{"formula": "galena (lead sulphide)", "sg": "Fm-3m", "case": "neutral sulfur-on-lead antisite defect, Pb-rich environment, 32 atoms per supercell", "xc": "MACE-MPA-0 (machine-learned potential)", "formation enthalpy [eV]": 3.74}
{"formula": "chalcopyrite ZGP", "case": "neutral phosphorus-on-germanium antisite defect, 32-site supercell, all Δμ = 0 relative to the elemental phases", "xc": "PBEsol", "formation enthalpy [eV]": 1.26}
{"formula": "BiSbTe3", "case": "neutral tellurium-site vacancy (next to 2 Bi and 1 Sb) in a sheet, 20-site supercell, all Δμ = 0 relative to the elemental phases", "xc": "SCAN", "remark": "doubtful: it includes the strain energy of another functional's geometry", "formation enthalpy [eV]": 1.23}
{"formula": "indium(III) antimonide-I", "case": "neutral antimony-site vacancy, Sb-rich environment, 32 atoms per supercell", "xc": "PBEsol", "remark": "doubtful", "formation enthalpy [eV]": 2.39}